W substituting for Al at the Σ3 (111)[1-10] symmetric tilt grain boundary in RuAl with the CsCl structure, area per solute atom of 0.62 nm² | RPBE (remark: not checked against measurements) | E_seg at the most stable segregation site, relative to a substitutional site in bulk RuAl (negative if bound) 0.60 eV
Si replacing Al at the coincidence heterointerface of RuAl(110) and the Ti-terminated (111) face of TiN, substituting for Al 1.5 Å from the interface plane, one solute atom per 1.64 nm², matched at 13:21 surface cells, rotated by 11.3°, TiN strained by 1.7% and -1.2% | DFT-r2SCAN (remark: not checked against measurements; an idealized interface, with no sites tried inside the TiN) | energy of the segregated solute minus that of the solute on a substitutional site in bulk RuAl -0.27 eV
P replacing Ru at the coincidence heterointerface of RuAl(110) and the Si-terminated (111) face of 3C-SiC, solute on the most open Ru site, one per 1.64 nm², 13:20 cell match, 16.1° rotation, SiC strain 0.8% and -1.3% | DFT-r2SCAN (remark: not checked against measurements; an idealized interface, with no sites tried inside the SiC; the host has moments that may be an artifact; the solute relaxes over 1 Å off that site) | energy of the segregated solute minus that of the solute on a substitutional site in bulk RuAl -0.28 eV
Si substituting for Al at the metastable form of the coincidence interface of RuAl(110) with O-terminated α-quartz SiO2(0001), interfacial solute density of one atom per 1.26 nm², 10:6 surface cells in coincidence at 0°, SiO2 side strained by 1.1% and -1% | DFT-r2SCAN (remark: not checked against measurements; an idealized interface, with no sites tried inside the SiO2; the partner has distorted; the clean interface may be only metastable; may not be fully relaxed; the host has moments that may be an artifact; the interface was relaxed in a higher electronic state) | E_seg at the most stable segregation site, relative to a substitutional site in bulk RuAl (negative if bound) -0.27 eV